With r²SCAN+U, we obtain for RbBiMnF6 in P312, No. 149 a volume of 20 Å³ per atom.
Calculations on Tl2CdGeSe4 in I-42m, No. 121 with r²SCAN+rVV10 shifted to the HSE06 gap yield a refractive index at long wavelengths of 2.93, an electronic permittivity of 8.60, a refractive index at 589 nm of 3.51, a birefringence at long wavelengths of 0.091, a birefringence at 589 nm of 0.153 and an onset of direct absorption at 1 per μm of 2.12 eV.
With r²SCAN+U, we obtain for In2PuO6 in P4_2/mnm, No. 136 an energy above hull of 121 meV/atom and a density of 7.83 g/cm³.
Calculations on Ge7Si9 in P1 with r2SCAN meta-GGA yield a shear modulus of 63.8 GPa, a Young's modulus of 153 GPa, a Poisson ratio of 0.20, a density of 3.73 g/cm³, a hydrostatic bulk modulus of 86.0 GPa and a universal anisotropy index of 0.26.
With r2SCAN meta-GGA, we obtain for KCaRhH6 in F-43m, No. 216 an energy above hull of 0.0 meV/atom, a cohesive energy of 3.02 eV/atom and a density of 2.95 g/cm³.
Calculations on monoclinic trirutile CrTa2O6 with HSE06 hybrid DFT yield a calculated band gap of 1.4 eV.
Calculations on Ti2CoPt in P2/m, No. 10 with r2SCAN meta-GGA yield a field gradient Vzz (Co) of 3.98 ×10²¹ V/m², a field gradient's asymmetry (Co) of 0.79, a quadrupole coupling size (Co) of 40.4 MHz and a highest NQR line (Co) of 8.08 MHz.
Calculations on KCd2Cl5 in Cmcm, No. 63 with r²SCAN+rVV10 yield a mean Bader basin volume (K) of 21.5 Å³, a mean Bader basin volume (Cd) of 15.9 Å³ and a mean Bader basin volume (Cl) of 30.1 Å³.
Calculations on ScZr3 in P6_3/mmc, No. 194 with r2SCAN meta-GGA yield a formation energy of 0.0 eV per atom.
Calculations on SrCaCd2O4 in Cmmm, No. 65 with r²SCAN shifted to the HSE06 gap yield a refractive index at 589 nm (along a) of 2.29, a refractive index at 589 nm (along b) of 2.28 and a refractive index at 589 nm (along c) of 2.28.
With r²SCAN+rVV10 shifted to the HSE06 gap, we obtain for C12H16OSi in P2_1, No. 4 an onset of direct absorption at 1 per μm of 3.96 eV, a calculated onset above band gap of 0.02 eV, an onset of direct absorption at 10 per μm of 4.09 eV, a direct absorption at 589 nm of 0.00 per μm and an efficiency of an ideal solar cell 0.5 μm thick by direct absorption of 0.0 %.
With r²SCAN+rVV10, we obtain for Cs2GeSe4 in C2/m, No. 12 an electrons per atom (filled shells, Cs 5p) of 6.0, a band centre from the valence band top (filled shells, Cs 5p) of -7.92 eV, an electrons per atom (filled shells, Ge 4s) of 1.3, a band centre from the valence band top (filled shells, Ge 4s) of -9.35 eV, an electrons per atom (filled shells, Ge 4p) of 2.3 and an electrons per atom (filled shells, Se 4p) of 4.6.